Simulation summary

Task: estimate the r²SCAN result for MgMnPd₂ in I4/mmm.
Answer: nearest neighbours (Mg–Pd) 2.72 Å and nearest neighbours (Mn–Pd) 2.72 Å

Task: estimate the r²SCAN result for CuZn2F8 in C2/m.
Answer: nearest neighbours (Cu–F) 1.85 Å and nearest neighbours (Zn–F) 1.89 Å

Task: estimate the r²SCAN result for NbPt12Ga3 in P4/mmm.
Answer: nearest neighbours (Pt–Ga) 2.69 Å, nearest neighbours (Nb–Pt) 2.76 Å and nearest neighbours (Pt–Pt) 2.76 Å

Task: estimate the r2SCAN+rVV10 result for C₁₅H₁₅Br₂Cu₂N₃O₃ in P1̄.
Answer: nearest neighbours (H–C) 1.08 Å, nearest neighbours (N–C) 1.29 Å, nearest neighbours (C–O) 1.33 Å, nearest neighbours (C–C) 1.39 Å, nearest neighbours (N–Cu) 1.91 Å and nearest neighbours (Cu–Br) 2.36 Å